Computed values

shorted FeCAP made of (001)-oriented Pca21 Hf0.5Zr0.5O2 and (111)-oriented, titanium-terminated TiN electrodes, 8 cation planes thick, ordered alloy, rock-salt TiN strained to fit the film, abrupt single-domain model, polarization counted from cubic fluorite, with Ti in place of all the outermost cations at its top interface, polarized away from the top interface | PBEsol with a finer k-mesh on r²SCAN+rVV10 geometries (remark: the same calculation in HSE06 missed its lab check; the film became distorted at an interface) | electron barrier (interface that the polarization points toward) 0.34 eV
H3O⁺-mediated Zr–O bond hydrolysis in Zr(OH)3–OZr(OH)3 (ZrO2 cluster model) in aqueous solution, 3 more waters included explicitly, 1 mol dm⁻³ etchant, proceeds by hydrolysis | ωB97M-V/SMD//B3LYP-D4 (remark: this method missed its lab check; the change with temperature is unreliable; the metal has fewer neighbors than in many solids, so may react far more easily than its film; the metal may hold too few waters; ωB97M-V's barriers on metals are below measured ones; forms with a further bridge, which can be much lower, were left out) | log10 of the Eyring rate per bond in s⁻¹ (80 °C, 1 mol/L of etchant) 4.8 | log10 of the Eyring rate per bond in s⁻¹ (160 °C, 1 mol/L of etchant) 6.1
In-Ga-O in the amorphous phase (In:Ga at. ratio 1:2), O atom (neighbours Ga at 1.96 Å (which has 6 O), Ga at 1.98 Å (5 O), In at 2.18 Å (6 O), In at 2.26 Å (5 O)), defect-free, melt-quenched sample 1, broadened by 1 eV, energy scale aligned to the experimental peak of ZnO | r²SCAN with a full core hole (remark: such values missed their lab check; a learned potential made the glass) | onset of the O K-edge absorption (where the cross-section reaches 0.25 Mb) 532.47 eV | centroid of the O K-edge absorption (over 528 to 548 eV) 538.77 eV | peak energy of the O K-edge absorption (1st of 2 peaks) 533.9 eV | peak energy of the O K-edge absorption (2nd of 2 peaks) 540.1 eV
CH3CH2OH* + O* → CH3CH2O* + OH* on Ru(0001) (9.8 O/nm² precoverage), surface cell area 1.02 nm² | optB88-vdW//rev-vdW-DF2 (remark: the same calculation in rev-vdW-DF2 missed its lab check on clean surfaces' barriers) | reverse activation barrier from the separately adsorbed products 0.12 eV | energy of the transition state less that on the clean surface, both relative to the gas 0.47 eV